With transition-state theory with Eckart tunneling on PW6B95-D3(BJ)//ωB97X-D3(BJ), we obtain for the gas-phase reaction MoOF4 + SiCl(OSiH3)3 → MoOClF3 + SiF(OSiH3)3 (second reactant: a molecular model of a chloride; surface modeled: silica) (remark: not checked against measurements) a log₁₀[k_∞(100 °C)/(cm³ molec⁻¹ s⁻¹)] of -23.8, a log₁₀[k_∞(200 °C)/(cm³ molec⁻¹ s⁻¹)] of -22.1, a log₁₀[k_∞(300 °C)/(cm³ molec⁻¹ s⁻¹)] of -21.0 and a log₁₀[k_∞(400 °C)/(cm³ molec⁻¹ s⁻¹)] of -20.2.
With transition-state theory with Eckart tunneling on ωB97M-V//ωB97X-D3(BJ), we obtain for the gas-phase protolysis Mo(CH2CHCH2)Cp(CO)2 + H2O2 → Mo(OOH)Cp(CO)2 + CH3CHCH2 (remark: this method missed its lab check on rates; part of the path wasn't followed, so the barrier may be higher) a log₁₀[k_∞(100 °C)/(cm³ molec⁻¹ s⁻¹)] of -27.1, a log₁₀[k_∞(200 °C)/(cm³ molec⁻¹ s⁻¹)] of -24.4, a log₁₀[k_∞(300 °C)/(cm³ molec⁻¹ s⁻¹)] of -22.6 and a log₁₀[k_∞(400 °C)/(cm³ molec⁻¹ s⁻¹)] of -21.3.
Calculations on the gas-phase protolysis Ti(N(CH3)2)3Cp + HI → Ti(N(CH3)2)2CpI + HN(CH3)2 with transition-state theory with Eckart tunneling on r2SCAN-D4//ωB97X-D3(BJ) (remark: the same calculation in ωB97M-V missed its lab check on rates; in ωB97M-V at 300 °C it's limited by collisions, so only an upper bound; overstated, as the saddle lies below the reactants) yield a log₁₀[k_∞(100 °C)/(cm³ molec⁻¹ s⁻¹)] of -9.6, a log₁₀[k_∞(200 °C)/(cm³ molec⁻¹ s⁻¹)] of -9.6, a log₁₀[k_∞(300 °C)/(cm³ molec⁻¹ s⁻¹)] of -9.5 and a log₁₀[k_∞(400 °C)/(cm³ molec⁻¹ s⁻¹)] of -9.6.
With transition-state theory with Eckart tunneling on r2SCAN-D4//ωB97X-D3(BJ), we obtain for the gas-phase protolysis NbH3Cp2 + HCOOH → NbH2(HCOO)Cp2 + H2 (remark: the same calculation in ωB97M-V missed its lab check on rates) a log₁₀[k_∞(100 °C)/(cm³ molec⁻¹ s⁻¹)] of -25.9, a log₁₀[k_∞(200 °C)/(cm³ molec⁻¹ s⁻¹)] of -23.3, a log₁₀[k_∞(300 °C)/(cm³ molec⁻¹ s⁻¹)] of -21.6 and a log₁₀[k_∞(400 °C)/(cm³ molec⁻¹ s⁻¹)] of -20.4.
With transition-state theory with Eckart tunneling on PW6B95-D3(BJ)//ωB97X-D3(BJ), we obtain for the gas-phase protolysis Ir(EtCp)(CO)2 + N2H4 → Ir(NH2NH)(CO)2 + EtCpH (EtCpH: 1-ethylcyclopentadiene) (remark: the same calculation in ωB97M-V missed its lab check on rates) a log₁₀[k_∞(100 °C)/(cm³ molec⁻¹ s⁻¹)] of -31.0, a log₁₀[k_∞(200 °C)/(cm³ molec⁻¹ s⁻¹)] of -27.6, a log₁₀[k_∞(300 °C)/(cm³ molec⁻¹ s⁻¹)] of -25.3 and a log₁₀[k_∞(400 °C)/(cm³ molec⁻¹ s⁻¹)] of -23.7.
With transition-state theory with Eckart tunneling on r2SCAN-D4//ωB97X-D3(BJ), we obtain for the gas-phase proton-transfer reaction WBr4I + HI → WBr3I2 + HBr (remark: the same calculation in ωB97M-V missed its lab check on rates; strong spin-orbit coupling is left out) a log₁₀[k_∞(100 °C)/(cm³ molec⁻¹ s⁻¹)] of -15.7, a log₁₀[k_∞(200 °C)/(cm³ molec⁻¹ s⁻¹)] of -15.3, a log₁₀[k_∞(300 °C)/(cm³ molec⁻¹ s⁻¹)] of -15.0 and a log₁₀[k_∞(400 °C)/(cm³ molec⁻¹ s⁻¹)] of -14.8.
With transition-state theory with Eckart tunneling on PW6B95-D3(BJ)//ωB97X-D3(BJ), we obtain for the abstraction reaction Pt(CH3)2(CO)2 + O → Pt(CH2)(CH3)(CO)2 + OH in the gas phase (remark: not checked against measurements) a log₁₀[k_∞(100 °C)/(cm³ molec⁻¹ s⁻¹)] of -12.1, a log₁₀[k_∞(200 °C)/(cm³ molec⁻¹ s⁻¹)] of -12.0, a log₁₀[k_∞(300 °C)/(cm³ molec⁻¹ s⁻¹)] of -12.0 and a log₁₀[k_∞(400 °C)/(cm³ molec⁻¹ s⁻¹)] of -11.9.
With transition-state theory with Eckart tunneling on PBE0-D3(BJ)//ωB97X-D3(BJ), we obtain for the gas-phase ligand exchange TaH3Cp2 + AlH3 → TaH4Cp + AlH2Cp (remark: not checked against measurements; in ωB97M-V at 300 °C it's limited by the products' separation, so only an upper bound; part of the path wasn't followed, so the barrier may be higher) a log₁₀[k_∞(100 °C)/(cm³ molec⁻¹ s⁻¹)] of -32.2, a log₁₀[k_∞(200 °C)/(cm³ molec⁻¹ s⁻¹)] of -26.6, a log₁₀[k_∞(300 °C)/(cm³ molec⁻¹ s⁻¹)] of -22.9 and a log₁₀[k_∞(400 °C)/(cm³ molec⁻¹ s⁻¹)] of -20.4.
Calculations on the gas-phase proton-transfer reaction MoCl4F + HF → MoCl3F2 + HCl with transition-state theory with Eckart tunneling on CCSD(T)//ωB97X-D3(BJ) (remark: the same calculation in ωB97M-V missed its lab check on rates; its basis overbinds saddles with such heavy atoms, so the barrier is probably too low) yield a log₁₀[k_∞(100 °C)/(cm³ molec⁻¹ s⁻¹)] of -16.0, a log₁₀[k_∞(200 °C)/(cm³ molec⁻¹ s⁻¹)] of -15.4, a log₁₀[k_∞(300 °C)/(cm³ molec⁻¹ s⁻¹)] of -15.0 and a log₁₀[k_∞(400 °C)/(cm³ molec⁻¹ s⁻¹)] of -14.6.
With transition-state theory with Eckart tunneling on CCSD(T)//ωB97X-D3(BJ), we obtain for the gas-phase insertion MoOCl3 + SiF2 → MoO(SiClF2)Cl2 (remark: the same calculation in ωB97M-V missed its lab check on rates; in ωB97M-V at 300 °C it's limited by collisions, so only an upper bound; overstated, as the saddle lies below the reactants; may be far slower at low pressure; its basis overbinds saddles with such heavy atoms, so the barrier is probably too low) a log₁₀[k_∞(100 °C)/(cm³ molec⁻¹ s⁻¹)] of -9.5, a log₁₀[k_∞(200 °C)/(cm³ molec⁻¹ s⁻¹)] of -9.5, a log₁₀[k_∞(300 °C)/(cm³ molec⁻¹ s⁻¹)] of -9.4 and a log₁₀[k_∞(400 °C)/(cm³ molec⁻¹ s⁻¹)] of -9.4.
Calculations on the gas-phase proton-transfer reaction SiCl4 + HBr → SiBrCl3 + HCl with transition-state theory with Eckart tunneling on r2SCAN-D4//ωB97X-D3(BJ) (remark: the same calculation in ωB97M-V missed its lab check on rates) yield a log₁₀[k_∞(100 °C)/(cm³ molec⁻¹ s⁻¹)] of -34.6, a log₁₀[k_∞(200 °C)/(cm³ molec⁻¹ s⁻¹)] of -30.0, a log₁₀[k_∞(300 °C)/(cm³ molec⁻¹ s⁻¹)] of -26.9 and a log₁₀[k_∞(400 °C)/(cm³ molec⁻¹ s⁻¹)] of -24.7.
Calculations on the gas-phase proton-transfer reaction ReF6 + CH3OH → Re(CH3O)F5 + HF with transition-state theory with Eckart tunneling on ωB97M-V//ωB97X-D3(BJ) (remark: this method missed its lab check on rates; strong spin-orbit coupling is left out) yield a log₁₀[k_∞(100 °C)/(cm³ molec⁻¹ s⁻¹)] of -19.7, a log₁₀[k_∞(200 °C)/(cm³ molec⁻¹ s⁻¹)] of -18.6, a log₁₀[k_∞(300 °C)/(cm³ molec⁻¹ s⁻¹)] of -17.8 and a log₁₀[k_∞(400 °C)/(cm³ molec⁻¹ s⁻¹)] of -17.3.